According to DFT (r2SCAN), Fe₂Ga (Pnma) has a magnetic moment on the gallium atom of -0.10 μ_B.